DFT results

formula & symmetry & system & theory & remark & electron effective mass [m_0] & expt. \\
\hline
CsO3Cl & Pnma, No. 62 & (001) in-plane biaxial strain of +2.4% & GGA-PBEsol & - & 2.05 & - \\
SnGe3Se3Te & Pm & +0.75% uniaxial strain along [010] & DFT-LDA & - & 0.23 & - \\
InGaO3 & R3c & +4.5% uniaxial strain along [0001] & PBE+D3(BJ) & - & 0.18 & - \\
AsNbO4 & Pna21 & +2.4% uniaxial strain along [001], other dimensions held & GGA-PBE & - & 2.66 & - \\
YAlN2 & P3m1, No. 156 & - & r2SCAN meta-GGA & - & 0.27 & - \\
SnSi5C6 & Cm, No. 8 & -3.6% biaxial strain in (001), no Poisson relaxation & GGA-PBEsol & - & 0.36 & - \\
Sr2HfPbO6 & P4/m, No. 83 & - & LAK & - & 0.35 & - \\
ordered PbS0.25Se0.75 & Pmm2, No. 25 & - & GGA-PBE & doubtful: the gap is so narrow that the bands may be inverted & 0.13 & - \\
Hf2ZrSiO8 & I-4m2, No. 119 & - & GGA-PBE & - & 0.60 & - \\
ordered LiTa0.5Nb0.5O3 & R3, No. 146 & at 4 GPa & r2SCAN meta-GGA & doubtful & 1.20 & - \\
Sr2ZrHfO6 & Fm-3m & - & mBJ & - & 0.61 & - \\
ZrPb2O6 & C222, No. 21 & - & SCAN & doubtful & 1.85 & - \\
HfZrSiO6 & P3m1, No. 156 & - & GGA-PBEsol & - & 1.38 & - \\
rock-salt NaBr & Fm-3m & - & GGA-PBEsol & - & 0.31 & - \\
Pb3ZrTi2O9 & Pm, No. 6 & -1% [010] uniaxial strain & r2SCAN meta-GGA & doubtful & 1.22 & - \\
TiSiC2 & Cm, No. 8 & (001) in-plane biaxial strain of -2.4% & r2SCAN meta-GGA & doubtful & 0.57 & - \\
SnGe2O6 & C2, No. 5 & - & GGA-PBE & - & 0.41 & - \\
Hg2ZnTe3 & C2 & +2% biaxial strain in the (001) plane & DFT-LDA & doubtful & 0.40 & - \\
Li2TaSbO6 & R3, No. 146 & - & mBJ & - & 0.68 & - \\
Ga3Al3PAs5 & P3m1, No. 156 & - & GGA-PBE & - & 0.08 & - \\
ordered NaTa0.5Nb0.5O3 & R3, No. 146 & - & r2SCAN+rVV10 & - & 0.80 & - \\
cubic In2O3 & - & -3% biaxial strain in (001), no Poisson relaxation & r2SCAN meta-GGA & - & 0.22 & unstrained In2O3 (Ia-3): electron mass = 0.3 m_e (density-of-states) \\
BaSc2TiO6 & R32, No. 155 & - & r2SCAN meta-GGA & - & 1.14 & - \\
ordered Mg0.5Zn0.5S0.75Se0.25 & P3m1, No. 156 & +2.4% biaxial strain in (10-10), no Poisson relaxation & r2SCAN meta-GGA & - & 0.22 & - \\
Sc2Cd3SnO8 & Cm, No. 8 & - & r2SCAN meta-GGA & - & 0.33 & - \\
Sc2AlN3 & R3 & - & GGA-PBEsol & - & 0.59 & - \\
γ-LiAlO2 & - & (001) in-plane biaxial strain of +1% & GGA-PBE & - & 0.47 & - \\
ordered MgSn0.5Ge0.5O3 & R3, No. 146 & - & GGA-PBEsol & - & 0.29 & - \\
ordered Mg0.5Zn0.5WO4 & P2, No. 3 & - & GGA-PBE & - & 1.73 & - \\
ordered Mg0.5Cd0.5Te & P3m1, No. 156 & (0001) in-plane biaxial strain of -0.75% & WC & - & 0.11 & - \\
rhombohedral BiFeO3 & R3c & +3.6% biaxial strain in the (0001) plane & WC & - & 3.14 & - \\
SrLu2SnO6 & R32, No. 155 & - & PW91 & - & 0.34 & - \\